Calculated properties

1. BiSbTe3, nanosheet, in-plane εxx = εyy = +3.2%: PBEsol+D3(BJ) electron affinity 4.64 eV
2. Sn2S3Se, sheet: GGA-PBEsol electron affinity 5.28 eV
3. Sb2Se2Te, nanosheet: rSCAN (remark: doubtful) electron affinity 4.84 eV
4. Pb3GeSSe2Te, sheet, +1.5% uniaxial strain along a shortest lattice vector: HSEsol (remark: doubtful) electron affinity 3.60 eV
5. Bi2OS2, nanosheet: GGA-PBEsol electron affinity 4.08 eV
6. BiSbSe2Te, nanosheet, uniaxially strained by +4% along a shortest lattice vector, transverse dimensions unchanged: PBE+D3(BJ) electron affinity 4.95 eV
7. ordered Mg0.5Cd0.5Br2, nanosheet: PBE+D3 electron affinity 3.45 eV
8. ZrSnS4, nanosheet, lattice parameters set to TiSnS4 values: GGA-PBE electron affinity 6.21 eV